Computed values

Cs3RbAuI2Cl (space group Pm) by GGA-PBEsol => theoretical smallest direct gap 3.372 eV
IrNiCu (space group I4mm), at 10 GPa by r2SCAN+SOC => theoretical band gap 0.0 eV
MoSnS2Te2 (space group C2) by PET-OMat-S (machine-learned potential) (remark: doubtful: the cell is unstable against strain in DFT) => bulk modulus 7 GPa
Ga₅AlP₄As₂ (space group P3m1) by GGA-PBEsol (remark: without LO-TO splitting) => highest zone-center phonon frequency 454 cm⁻¹
Ta2Pd (space group Fmmm) by GGA-PBEsol => density of states within about 0.2 eV of the Fermi level 0.751 states/eV per atom, mean Fermi velocity 4.629 10⁵ m/s, shear modulus (Hill average) 67.07 GPa, Young's modulus (Hill average) 182.6 GPa, Poisson's ratio (Hill average) 0.361, longitudinal speed of sound in a polycrystal 4.425 km/s
VWCo2Sb2 (space group P-4m2) by MACE-MPA-0 (machine-learned potential) => shear modulus (Hill average) 49.84 GPa, Young's modulus (Hill average) 134.9 GPa, elastic constant C11 217.9 GPa, elastic constant C12 135.6 GPa, elastic constant C13 109.6 GPa, elastic constant C33 235.2 GPa
Mg2CoZn3 (space group R-3m) by HSE => bulk modulus 88 GPa
LiAgTe (space group P-6m2) by HSE => theoretical smallest direct gap 1.023 eV
MgRuIrSn (space group F-43m) by GGA-PBEsol => elastic Debye temperature 389.1 K
B₃PAsSb (space group P3m1) by HSE => theoretical smallest direct gap 2.306 eV
CoPd₂In₂ (space group P3m1) by GGA-PBEsol => net magnetic moment 0.2 μB per atom
ZrNbO₄F (space group P222₁) by r²SCAN => formation energy -3.3 eV per atom
Pt₄SeS₃ (space group I-42m) by HSE => theoretical band gap 1.7 eV
ScMnAu4 (space group P4/mmm) by HSEsol => net magnetic moment 0.7 μB per atom
CaMnSi₂O₆ (space group R-3) by GGA-PBEsol => elastic constant C44 30.97 GPa, highest zone-centre vibration of the computed cell 1043 cm⁻¹, largest spin moment on one atom 4.323 μB, Poisson's ratio (Hill average) 0.335, longitudinal speed of sound in a polycrystal 6.354 km/s, transverse speed of sound in a polycrystal 3.162 km/s
PdTe₂Se₃ (space group Pm) by r²SCAN => formation energy -0.2 eV per atom